At the HSE06 hybrid DFT level, CZTS in Pmn2_1, #31 (+2.4% biaxial strain parallel to (010)) shows a calculated E_gap of 1.31 eV.
At the HSE06 hybrid DFT level, ordered Ge0.75Si0.25C in P-6m2, #187 (+1% [11-20] uniaxial strain) shows a calculated E_gap of 2.25 eV.
According to HSE12, CaAgPb2 in P4/nmm has a calculated E_gap of 0.00 eV.
According to DFT (PBEsol), Pt9 Ru1 W2 in P4/mmm, #123 has a calculated E_gap of 0.00 eV.
According to HSE06+D3, sulfur in Cmme, #67 has a calculated E_gap of 1.84 eV. Measurements on S (Fddd) find a band gap of 2.65 eV (direct).
At the DFT-LDA level, C18H10Cl2 in P-1, #2 (external pressure of 4 GPa) shows a calculated E_gap of 0.81 eV.
According to HSE06 hybrid DFT, strontium titanate in R3c, #161 has a calculated E_gap of 3.56 eV. In the lab, SrTiO3 (cubic perovskite, Pm-3m) shows a band gap of 3.2 eV.
At the vdW-DF2 level, C8H7SbTe2 in P2_1, #4 (-0.5% biaxial strain parallel to (001)) shows a calculated E_gap of 0.67 eV.